Computed values

With r²SCAN+rVV10, we obtain for Hg3MoO4 (P2/c) a shear modulus of 21 GPa and an elastic modulus of 55 GPa.